r2SCAN with HSE06 band edges run on gamma-magnesium orthosilicate, P_{Si} center, at the chemical potential limit most favorable to the defect finished: formation energy at the VBM for charge state +1 = -3.13 eV, formation energy at the VBM for charge state -1 = 9.33 eV
HSE06 run on PaOBr (No. 10) finished: computed bandgap = 1.06 eV
r2SCAN run on BiAuPd5 (No. 123) finished: principal EFG component V_zz at the Au site = 0.39 ×10²¹ V/m², Au quadrupolar asymmetry parameter η_Q = 0.00, absolute value of eQV_zz/h at the gold nucleus = 5.20 MHz, maximum gold nuclear quadrupole resonance (NQR) frequency = 2.60 MHz
r2SCAN with spin–orbit coupling run on K2SnCl6 (P21/c), electrons finished: thermoelectric power at 600 K and a carrier density of 1e+21 cm⁻³ = -44 μV/K